Q: What does r²SCAN give for orthorhombic AgCs2SbTe4 in Fddd?
A: The E_f is -0.61 eV/atom.